First-principles data

When the reaction cyclo[C(O)CHCHCHCHCH]* → cyclo[CCHCHCHCHCH]* + O* on Rh(100) is calculated with harmonic transition-state theory on rev-vdW-DF2 (remark: this method missed its lab check on barriers), the log10 of the forward rate constant in s⁻¹ (200 °C) is -3.3, the log10 of the forward rate constant in s⁻¹ (300 °C) is -0.4, the log10 of the forward rate constant in s⁻¹ (400 °C) is 1.5 and the log10 of the backward rate constant in s⁻¹ (300 °C, per site at unit coverages) is 4.6.
We ran harmonic transition-state theory on rev-vdW-DF2 on the reaction Ru(CO)4* → Ru(CO)3* + CO* on Ru(0001) precovered with 5.9 O per nm² (1.02 nm² cell) (remark: this method missed its lab check on clean surfaces' barriers; the layer rearranges into a higher form than its reference, and a lower one may exist; may be too fast, as any rise to the separated fragments isn't counted) and found that its log10 of the forward rate constant in s⁻¹ (200 °C) is 11.0, its log10 of the forward rate constant in s⁻¹ (300 °C) is 11.3, its log10 of the forward rate constant in s⁻¹ (400 °C) is 11.4 and its log10 of the reaction probability per collision from the gas (300 °C, if the layer doesn't block it) is 0.0.
We ran harmonic transition-state theory on optB88-vdW//rev-vdW-DF2 on the reaction (CH₃)₂NNH₂* → CH₃N(CH₂)NH₂* + H* on Ir(111) precovered with 1.9 hfac per nm² (1.61 nm² cell, hfac: hexafluoroacetylacetonate) (remark: the same calculation in rev-vdW-DF2 missed its lab check on clean surfaces' barriers; may be too fast, as any rise to the separated fragments isn't counted) and found that its log10 of the forward rate constant in s⁻¹ (200 °C) is 4.3, its log10 of the forward rate constant in s⁻¹ (300 °C) is 5.8 and its log10 of the forward rate constant in s⁻¹ (400 °C) is 6.9.